## a-ZrSiO₄, reaction Zr-O + NH3 → Zr-NH2 + H-O of one molecule with one Zr-O bond, single 1.98 Å bond picked for low TS energy, attacked Zr 6-fold coordinated by O, leaving O 2-fold coordinated by Zr, bond angle at that O 103°
r2SCAN+rVV10 results
remark: this method missed its lab check on reaction energies; a learned potential made the glass; other bonds change too; the search is unsure in glasses with a metal; the attacked bond doesn't fully break
free energy of reaction (each gas at 1 bar, 25 °C): 0.03 eV
free energy of reaction (each gas at 1 bar, 400 °C): 0.59 eV
free energy of reaction (each gas at 1 bar, 900 °C): 1.27 eV